MoNiSi2 (P21, monoclinic) / WC / density of states within about 0.2 eV of the Fermi level: 0.396 states/eV per atom